Calculated properties

We ran r2SCAN on In₄Hf₂Y [#139] and found that its reflectance (450 nm) is 51 %, its reflectance (550 nm) is 51 %, its reflectance (633 nm) is 46 % and its reflectance (650 nm) is 46 %.
We ran r2SCAN on Ti2VGaC [P4/mmm] and found that its reflectance (450 nm) is 55 %, its reflectance (550 nm) is 49 %, its reflectance (633 nm) is 48 % and its reflectance (650 nm) is 49 %.
We ran r2SCAN on CrTiP [#189] and found that its reflectance (450 nm) is 60 %, its reflectance (550 nm) is 56 %, its reflectance (633 nm) is 59 % and its reflectance (650 nm) is 59 %.
We ran r2SCAN on Mg2Ti [P-3m1] and found that its reflectance (450 nm) is 76 %, its reflectance (550 nm) is 76 %, its reflectance (633 nm) is 80 % and its reflectance (650 nm) is 81 %.
When Ag₂Cu₇ [#139] is calculated with r2SCAN, the reflectance (450 nm) is 63 %, the reflectance (550 nm) is 69 %, the reflectance (633 nm) is 77 % and the reflectance (650 nm) is 79 %.
When NiCo₃Si₄ [#146] is calculated with r2SCAN, the reflectance (450 nm) is 43 %, the reflectance (550 nm) is 47 %, the reflectance (633 nm) is 44 % and the reflectance (650 nm) is 44 %.
When Cu₉Ni₂La [#141] is calculated with r2SCAN, the reflectance (450 nm) is 58 %, the reflectance (550 nm) is 59 %, the reflectance (633 nm) is 63 % and the reflectance (650 nm) is 64 %.
When Ag₃PdTi₈ [#123] is calculated with r2SCAN, the reflectance (450 nm) is 59 %, the reflectance (550 nm) is 61 %, the reflectance (633 nm) is 61 % and the reflectance (650 nm) is 61 %.
When CuRhGe₂ [#26] is calculated with r2SCAN, the reflectance (450 nm) is 55 %, the reflectance (550 nm) is 56 %, the reflectance (633 nm) is 56 % and the reflectance (650 nm) is 57 %.
When Pd₇Te₃ [#12] is calculated with r2SCAN, the reflectance (450 nm) is 50 %, the reflectance (550 nm) is 57 %, the reflectance (633 nm) is 59 % and the reflectance (650 nm) is 60 %.
We ran r2SCAN on Pt₅P₂ [#15] and found that its reflectance (450 nm) is 52 %, its reflectance (550 nm) is 53 %, its reflectance (633 nm) is 56 % and its reflectance (650 nm) is 56 %.
We ran r2SCAN on Sc2AgGa3 [P3m1] and found that its reflectance (450 nm) is 51 %, its reflectance (550 nm) is 56 %, its reflectance (633 nm) is 55 % and its reflectance (650 nm) is 54 %.
We ran r2SCAN on TaVGeC [P-6m2] and found that its reflectance (450 nm) is 51 %, its reflectance (550 nm) is 49 %, its reflectance (633 nm) is 51 % and its reflectance (650 nm) is 52 %.
When Cm₂SiAt₂ [#164] is calculated with r2SCAN+rVV10, the reflectance (450 nm) is 23 %, the reflectance (550 nm) is 25 %, the reflectance (633 nm) is 23 % and the reflectance (650 nm) is 23 %.
We ran r2SCAN on Ga₂NiY₂ [#12] and found that its reflectance (450 nm) is 43 %, its reflectance (550 nm) is 49 %, its reflectance (633 nm) is 52 % and its reflectance (650 nm) is 54 %.
When ZrHfMg₃ [#186] is calculated with r2SCAN, the reflectance (450 nm) is 62 %, the reflectance (550 nm) is 65 %, the reflectance (633 nm) is 66 % and the reflectance (650 nm) is 67 %.
When Pd₂MgLa₂ [#127] is calculated with r2SCAN, the reflectance (450 nm) is 45 %, the reflectance (550 nm) is 50 %, the reflectance (633 nm) is 55 % and the reflectance (650 nm) is 58 %.
We ran r2SCAN on Ga₃CuLa [#107] and found that its reflectance (450 nm) is 54 %, its reflectance (550 nm) is 59 %, its reflectance (633 nm) is 60 % and its reflectance (650 nm) is 60 %.
When Ti10AuSb5 [I422] is calculated with r2SCAN, the reflectance (450 nm) is 39 %, the reflectance (550 nm) is 40 %, the reflectance (633 nm) is 48 % and the reflectance (650 nm) is 50 %.
We ran r2SCAN+rVV10 on ZrPdBaSe₃ [#11] and found that its reflectance (450 nm) is 32 %, its reflectance (550 nm) is 34 %, its reflectance (633 nm) is 34 % and its reflectance (650 nm) is 34 %.
We ran r2SCAN on Ag₆Ca₂P₅ [#139] and found that its reflectance (450 nm) is 39 %, its reflectance (550 nm) is 36 %, its reflectance (633 nm) is 34 % and its reflectance (650 nm) is 34 %.
When Bi₄In₂MgBa₂ [#12] is calculated with r2SCAN+rVV10, the reflectance (450 nm) is 47 %, the reflectance (550 nm) is 49 %, the reflectance (633 nm) is 47 % and the reflectance (650 nm) is 47 %.
We ran r2SCAN on Pt₆Ba₂SiP [#166] and found that its reflectance (450 nm) is 48 %, its reflectance (550 nm) is 49 %, its reflectance (633 nm) is 46 % and its reflectance (650 nm) is 46 %.
We ran r2SCAN on Au₁₁PdCa [#12] and found that its reflectance (450 nm) is 49 %, its reflectance (550 nm) is 55 %, its reflectance (633 nm) is 64 % and its reflectance (650 nm) is 66 %.